DFT results

Formula, Symmetry, Method, Result
Y3Ru2Ag, P4/mmm, r²SCAN, closest Y–Ru contact distance 2.89 Å; closest Y–Ag contact distance 3.17 Å
Ba4Mg3Zn, P4/mmm, r²SCAN, closest Ba–Zn contact distance 3.58 Å; closest Ba–Mg contact distance 3.76 Å
Tl4TiSe4, P21/c, r2SCAN+rVV10, closest Ti–Se contact distance 2.38 Å; closest Tl–Se contact distance 3.04 Å
monoclinic sodium titanium tin chloride (Na₂TiSnCl₈), "P2/m, No. 10", r2SCAN+rVV10, closest Ti–Cl contact distance 2.35 Å; closest Sn–Cl contact distance 2.65 Å; closest Na–Cl contact distance 2.67 Å
tetragonal Sn₂O(SO₄) (ditin(II) oxide sulfate), "P-42₁c, No. 114", r²SCAN, closest S–O contact distance 1.47 Å; closest Sn–O contact distance 2.14 Å
half-Heusler DyNiSb, -, r²SCAN, closest Dy–Ni contact distance 2.73 Å; closest Ni–Sb contact distance 2.73 Å
tetragonal lanthanum nickel rhodium arsenide (La₂NiRh₃As₄), "P-4m2, No. 115", r²SCAN, closest Rh–As contact distance 2.45 Å; closest Ni–As contact distance 2.50 Å; closest La–As contact distance 3.26 Å
monoclinic cesium terbium dysprosium selenide (Cs₃TbDy₂Se₆), "C2/m, No. 12", r2SCAN+rVV10, closest Dy–Se contact distance 2.88 Å; closest Tb–Se contact distance 2.89 Å; closest Cs–Se contact distance 3.56 Å